DFT results

crystal; space group; method; result
Y3Mg3PdAg2; P-62m, No. 189; DFT (r2SCAN); "interband ε2 (3 eV) 7.3; interband ε2 (5 eV) 5.4"
CaMgSb; I4/mmm, No. 139; r2SCAN+rVV10; formation energy -0.9 eV/atom
Rb2Hf6O13; C2/m, No. 12; DFT (r2SCAN); formation energy -3.5 eV/atom
Ag2MnSnTe4; I-42m, No. 121; r2SCAN+rVV10; "gap slope with pressure 20.8 meV/GPa; theoretical gap slope with log volume -0.91 eV; theoretical least direct gap slope with log volume -0.91 eV; log moment slope with log volume 0.13; hydrostatic bulk modulus 43.9 GPa"
Sr2Pt3; Immm; DFT (r2SCAN); "absorption of a small sphere in water (400 to 700 nm) 16 μm²/μm³; absorption of a small sphere in water (700 to 1350 nm) 6.4 μm²/μm³"
Hf2CuAl3; Cm; DFT (r2SCAN); volume 17 Å³/atom
Ce3PdPt2InSn2; Amm2, No. 38; DFT (r2SCAN); formation energy -1.1 eV/atom
CuInZrTe2Se; Cmcm, No. 63; hybrid DFT (HSE06); "theoretical least direct gap 0.13 eV; theoretical band gap with spin-orbit coupling 0.07 eV; theoretical least direct gap with spin-orbit coupling 0.07 eV"
Ca6SnO8; Fm-3m, No. 225; DFT (r2SCAN); "electron density of states mass 0.42 m_e; effective density of conduction states at 300 K 6.8e+18 per cm³; distance to the next conduction band 1.17 eV; hole mass 2.8 m_e; hole density of states mass 5.9 m_e; effective density of valence states at 300 K 3.6e+20 per cm³"
RhIrPd; Pmmn, No. 59; DFT (r2SCAN); "unscreened plasma energy of free electrons 6.62 eV; least unscreened plasma energy over polarisations 5.85 eV; plasmonic quality −ε1/ε2 at 633 nm 1.1; sunlight absorbed by an opaque piece 18 %; daylight through a 10 nm film 12 %; width of hyperbolic range 0.00 eV"
Na3OsN2; P21/c; DFT (r2SCAN); "nearest neighbours (Os–N) 1.76 Å; nearest neighbours (Na–N) 2.42 Å"
Rb3CeU2Se6; C2/m, No. 12; r2SCAN+rVV10; "effective density of valence states at 300 K 3.7e+20 per cm³; distance to the next valence band of its spin 0.00 eV; distance to the valence top of the other spin 2.19 eV"
La3Pt3Zn; Cmcm, No. 63; DFT (r2SCAN); states at the Fermi level 0.70 per eV per atom
Y8P3NS4; R-3m, No. 166; DFT (r2SCAN); states at the Fermi level 0.27 per eV per atom
Ir3PtCu2B3; Amm2, No. 38; DFT (r2SCAN); "reflectance (450 nm) 49 %; reflectance (550 nm) 51 %; reflectance (633 nm) 53 %; reflectance (650 nm) 54 %"
Ca2IrPd3Ga4; P-4m2, No. 115; DFT (r2SCAN); "electrons per atom (filled shells, Ga 4p) 2.3; band centre from the Fermi level (filled shells, Ga 4p) -3.10 eV"